Calculations on an O atom (bonded to 1 In, 1 Ga and 1 Zn at 1.89 to 2.04 Å) in low-density amorphous InGaZnO<sub>4</sub> (4.75 g/cm³) (defect-free quenched configuration #7) with HSE06 on r2SCAN geometries (remark: such values missed their lab check; a learned potential made the glass; the sign means little, as η is near 1) yield an oxygen-17 quadrupolar coupling C_Q of -4.11 MHz.